CoPt2Pd2 in I4/mmm by r2SCAN → net magnetic moment μ 0.66 Bohr magnetons per atom
rhombohedral Ti4IrNi3 in R-3m, rhombohedral by MACE-MPA-0 (machine-learned potential) → ΔHf -0.51 eV atom⁻¹